Simulation summary

NiZr$_2$Y (P4mm); hybrid DFT (HSE06); density of states N(E) averaged over approximately E$_F$ ± 0.2 eV 0.510 states/eV per atom; ⟨v$_F$⟩ 4.309 10⁵ m/s
Ti$_2$Nb$_2$CN$_2$ (Imm2); DFT (r2SCAN); density of states N(E) averaged over approximately E$_F$ ± 0.2 eV 0.454 states/eV per atom
Sn$_2$InTi$_6$ (P-62m); DFT-PBEsol; density of states N(E) averaged over approximately E$_F$ ± 0.2 eV 0.819 states/eV per atom; Hill-averaged shear modulus G$_H$ 43.04 GPa; Young's modulus (Voigt–Reuss–Hill average) 115.0 GPa; elastic stiffness coefficient c$_{11}$ 173.9 GPa; elastic stiffness coefficient c$_{12}$ 102.6 GPa; elastic stiffness coefficient c$_{13}$ 95.77 GPa
Ta$_2$Se (P4/nmm), (001) biaxial strain, ε = +3%; HSE06+D3(BJ); density of states N(E) averaged over approximately E$_F$ ± 0.2 eV 0.417 states/eV per atom; E$_{strain}$ 40.36 meV/atom; average in-plane normal stress (+ tensile, − compressive) 11.71 GPa
Ga$_4$Pt$_2$MgSr (Amm2); hybrid DFT (HSE06); density of states N(E) averaged over approximately E$_F$ ± 0.2 eV 0.271 states/eV per atom
Al3N2As (I-4m2); DFT (r2SCAN); density of states N(E) averaged over approximately E$_F$ ± 0.2 eV 0.047 states/eV per atom
Au3Pd (Pmm2); MS-PBEl; density of states N(E) averaged over approximately E$_F$ ± 0.2 eV 0.343 states/eV per atom; ⟨v$_F$⟩ 8.730 10⁵ m/s
Al$_3$ZnSc$_2$ (R-3m); hybrid DFT (HSE06); density of states N(E) averaged over approximately E$_F$ ± 0.2 eV 0.543 states/eV per atom